Computed values

| Compound | Symmetry | Case | Method | Result |
|---|---|---|---|---|
| tetragonal Ga2Zr3 | P4/mbm | - | PBEsol | density of states N(E) averaged over approximately E_F ± 0.2 eV 1.073 states/eV per atom |
| (010) monoclinic Ir5Ru surface | C2/m | 12.1 Å thick layer | r2SCAN | density of states N(E) averaged over approximately E_F ± 0.2 eV 1.084 states/eV per atom |
| (010) monoclinic Ge2NbSi2W surface | Cm | 8.2 Å thick layer | rev-vdW-DF2 | density of states N(E) averaged over approximately E_F ± 0.2 eV 0.601 states/eV per atom |
| orthorhombic CoCuNi | Imm2 | - | revPBE | density of states N(E) averaged over approximately E_F ± 0.2 eV 1.135 states/eV per atom; mean Fermi velocity ⟨v_F⟩ 2.418 10⁵ m/s; spin polarization ratio near the Fermi energy -72.96 %; largest on-site spin moment 1.733 μ_B |